Calculated properties

r²SCAN+rVV10 gives a surface Ge atom (bonded to 3 Ge, and to Al of the adsorbate; 0.2 Å below the adsorbate-free surface's top heavy atom) beside intact adsorbed AlMe2(OiPr) on bare Ge(100), with buckled dimers (p(2×2)) (coverage 0.78 per nm²) a shortest bond length Ge-Ge of 2.46 Å, a longest bond length Ge-Ge of 2.53 Å and a bond length Ge-Al (to the adsorbate) of 2.59 Å.